{"formula": "LaCo3Cu2", "sg": "P6/mmm", "xc": "PBEsol", "computed band gap [eV]": 0.00}
{"formula": "SrMg2P2O8", "sg": "R-3", "xc": "HSE06", "computed band gap [eV]": 7.43}